Simulation summary

With PBEsol, we obtain for SrNbF₆ [Fm3̄m, no. 225] (uniaxial strain ∥ [110]: -3.6%, transverse dimensions constant) a calculated band gap Eg of 0.0 eV.